DFT results

P(CH3)3 on the θ-CuAl2(101) surface terminated by Al and Cu by detailed balance with unit sticking on rev-vdW-DF2 (remark: this method missed its lab check on binding energies) → log10 of the desorption rate constant in s⁻¹ (200 °C) 4.3, log10 of the desorption rate constant in s⁻¹ (300 °C) 6.4, log10 of the desorption rate constant in s⁻¹ (400 °C) 7.8
Al(N(CH3)2)2(EtCp) adsorbed on Al-terminated NiAl(100) by detailed balance with unit sticking on optB88-vdW//rev-vdW-DF2 (remark: the same calculation in rev-vdW-DF2 missed its lab check on binding energies; an adsorbate's ring lies on the surface, and has nearly left its metal; some starts fell apart, so it may be short-lived) → log10 of the desorption rate constant in s⁻¹ (200 °C) -23.5, log10 of the desorption rate constant in s⁻¹ (300 °C) -15.4, log10 of the desorption rate constant in s⁻¹ (400 °C) -9.7
adsorbed AlF on the Al-terminated ZrAl3(110) slab in the D0₂₃ structure by detailed balance with unit sticking on optB88-vdW//rev-vdW-DF2 (remark: the same calculation in rev-vdW-DF2 missed its lab check on binding energies) → log10 of the desorption rate constant in s⁻¹ (200 °C) -0.3, log10 of the desorption rate constant in s⁻¹ (300 °C) 2.4, log10 of the desorption rate constant in s⁻¹ (400 °C) 4.3